We ran PBEsol on Mg on the Cu site at the (101)[010] symmetric tilt grain boundary in θ-CuAl2 (area per solute atom of 0.92 nm²) (remark: not checked against measurements; a lower structure of the clean boundary exists) and found that its E_seg,min (from a substitutional site in bulk CuAl2, negative if bound) is -0.23 eV.